Calculated properties

Crystal  System  Theory  Remark  Change in adsorption energy from the clean surface (positive if weaker) [eV]
N2O adsorbate on Ru(0001) with a preadsorbed Me-amd density of 3.1 nm⁻²  1.59 nm² cell, Me-amd: N,N'-dimethylacetamidinate  rev-vdW-DF2  this method missed its lab check on clean surfaces; an adsorbed state may be short-lived; the clean surface's cell may differ in width  0.02